amorphous Ga-Zn oxide (Ga:Zn = 2:1), Ga atom (bonded to 5 O; to 4 O without the defect; 3.00 Å from the defect) at an O vacancy holding two H (charge 0; as two H on metals; the missing O was bonded to 2 Ga and 1 Zn; nearest metals Ga at 1.7 Å, Zn at 1.8 Å, Ga at 2.1 Å, Ga at 3.0 Å and Ga at 3.3 Å); HSE06 on r²SCAN geometries (remark: such values missed their lab check; a learned potential made the glass); C_Q(⁷¹Ga) -12.3 MHz
gallium zinc oxide (amorphous, 5 Ga per 1 Zn), Ga atom (bonded to 5 O at 1.90 to 1.96 Å) (the lower in coupling of 2 such), defect-free, melt-quenched sample 4; r²SCAN with semicore states (remark: such values missed their lab check; a learned potential made the glass); C_Q(⁷¹Ga) 5.7 MHz
indium gallium oxide (amorphous, 1 In per 2 Ga), Ga atom (bonded to 4 O; 3.82 Å from the defect) at an O vacancy holding one H (charge -1; as H on metal; the missing O was bonded to 1 In and 2 Ga; nearest metals Ga at 1.6 Å, In at 1.7 Å, Ga at 2.1 Å, Ga at 3.2 Å and Ga at 3.8 Å); r2SCAN (remark: such values missed their lab check; a learned potential made the glass; metals trap two of the electrons, and in HSE06 such forms are almost never as stable as charge +1); C_Q(⁷¹Ga) -9.9 MHz; quadrupolar asymmetry 0.66